Compound	Symmetry	Method	Remark	Reciprocal of the direction-averaged inverse hole effective mass [m_0]
ScOBr	Pmmn	DFT (LDA)	doubtful	0.685